Relaxed structures from a DFT study of the reaction RhCp(CO)2* + O* → Rh(CO)2* + cyclo[CH(O)CHCHCHCH]* on Rh(211) precovered with 7.9 O per nm²

They can include metastable forms and reference structures, such as a clean host or a free molecule. Learned potentials proposed many of the starting structures, and made any amorphous part.

A slab (O14Rh120), relaxed in rev-vdW-DF2 with the first 60 atoms held:
134
Lattice="13.4753 0 0 -2.6951 13.2031 0 0 0 25" pbc="T T F"
Rh 6.738 0 6
Rh -0.27 1.32 6
Rh 6.199 2.641 6
Rh -0.808 3.961 6
Rh 5.66 5.281 6
Rh -1.347 6.601 6
Rh 5.121 7.922 6
Rh -1.887 9.242 6
Rh 4.582 10.562 6
Rh -2.426 11.883 6
Rh 2.156 0.44 6.778
Rh 8.624 1.76 6.778
Rh 1.617 3.081 6.778
Rh 8.085 4.401 6.778
Rh 1.078 5.721 6.778
Rh 7.546 7.042 6.778
Rh 0.539 8.362 6.778
Rh 7.007 9.682 6.778
Rh 0 11.002 6.778
Rh 6.468 12.323 6.778
Rh 11.05 0.88 7.556
Rh 4.043 2.2 7.556
Rh 10.511 3.521 7.556
Rh 3.504 4.841 7.556
Rh 9.972 6.161 7.556
Rh 2.965 7.482 7.556
Rh 9.433 8.802 7.556
Rh 2.426 10.122 7.556
Rh 8.894 11.443 7.556
Rh 1.887 12.763 7.556
Rh 0 0 8.334
Rh 6.468 1.32 8.334
Rh -0.539 2.641 8.334
Rh 5.929 3.961 8.334
Rh -1.078 5.281 8.334
Rh 5.39 6.601 8.334
Rh -1.617 7.922 8.334
Rh 4.851 9.242 8.334
Rh -2.156 10.562 8.334
Rh 4.312 11.883 8.334
Rh 8.894 0.44 9.112
Rh 1.887 1.76 9.112
Rh 8.355 3.081 9.112
Rh 1.347 4.401 9.112
Rh 7.816 5.721 9.112
Rh 0.808 7.042 9.112
Rh 7.277 8.362 9.112
Rh 0.27 9.682 9.112
Rh 6.738 11.002 9.112
Rh -0.269 12.323 9.112
Rh 4.312 0.88 9.89
Rh 10.78 2.2 9.89
Rh 3.773 3.521 9.89
Rh 10.241 4.841 9.89
Rh 3.234 6.161 9.89
Rh 9.702 7.482 9.89
Rh 2.695 8.802 9.89
Rh 9.163 10.122 9.89
Rh 2.156 11.443 9.89
Rh 8.624 12.763 9.89
Rh -0.267 1.348 10.624
Rh 12.659 3.989 10.627
Rh 5.643 5.248 10.642
Rh 11.028 11.908 10.637
Rh 4.049 13.173 10.649
Rh 6.203 2.601 10.669
Rh 12.107 6.639 10.667
Rh 5.098 7.893 10.674
Rh 11.555 9.269 10.677
Rh 4.571 10.525 10.678
Rh 2.162 0.459 11.364
Rh 1.599 3.096 11.429
Rh 8.08 4.366 11.376
Rh 1.053 5.748 11.399
Rh 7.501 7.012 11.419
Rh 6.971 9.648 11.425
Rh -0.036 11.023 11.415
Rh 6.467 12.291 11.42
Rh 8.608 1.727 11.489
Rh 0.486 8.387 11.455
Rh 9.409 8.781 12.143
Rh 11.077 0.88 12.158
Rh 4.03 2.205 12.152
Rh 10.53 3.51 12.155
Rh 3.477 4.842 12.171
Rh 9.956 6.124 12.164
Rh 2.931 7.495 12.156
Rh 2.405 10.137 12.163
Rh 8.87 11.446 12.174
Rh 1.879 12.782 12.182
Rh 0.014 0.17 12.975
Rh -0.563 2.762 12.998
Rh 5.93 3.809 12.996
Rh -1.078 5.377 13.013
Rh 5.419 6.459 13.018
Rh -2.186 10.721 13.031
Rh 4.331 11.74 13.005
Rh 6.531 1.175 13.104
Rh 4.853 9.093 13.125
Rh 11.816 8.088 13.183
Rh 1.285 4.525 13.684
Rh 7.846 5.65 13.732
Rh 0.224 9.849 13.72
Rh -0.266 12.474 13.729
Rh 8.99 0.318 13.843
Rh 1.839 1.977 13.85
Rh 0.705 7.118 13.757
Rh 7.31 8.205 13.758
Rh 8.404 2.953 13.876
Rh 6.858 10.828 13.877
Rh 10.946 2.127 14.493
Rh 10.318 4.806 14.463
Rh 9.695 7.217 14.498
Rh 4.3 1.223 14.625
Rh 3.811 3.892 14.632
O 7.01 4.133 14.642
Rh 9.226 9.836 14.642
Rh 2.192 11.766 14.628
O 5.418 11.93 14.641
Rh 8.936 12.618 14.626
O 1.081 0.329 14.66
Rh 3.103 6.459 14.669
Rh 2.567 9.095 14.723
O 5.915 0.239 14.844
O 4.791 5.583 14.793
O 10.423 11.353 14.797
O 4.36 8.461 14.914
O 10.942 8.595 14.96
O 7.396 9.473 15.277
O 10.267 0.499 15.418
O 1.169 10.28 15.393
O 2.977 2.345 15.458
O 9.675 3.31 15.469
O 1.591 7.357 15.478
